Calculated properties

## α-cristobalite SiO2(101) with 4.9 single silanols per nm², band of the O-C stretch of CH bonded to two C and O (mixed with the rock of CH3 bonded to C; the higher in wavenumber of 2 such; one mode per cell) at the reacting site after the step O-SiMe3* + [AlMe2(OiPr)]2 → O-Al2Me3(OiPr)2* + SiMe4 (earlier: SiMe3(NMe2) binds at O-H and loses NMe2 as HNMe2), 1.6 nm² cell
GGA-PBEsol results
remark: not checked against measurements; the product may have lower forms; rough, from few k-points
in-plane infrared intensity I_x + I_y per cell: 1.0 km/mol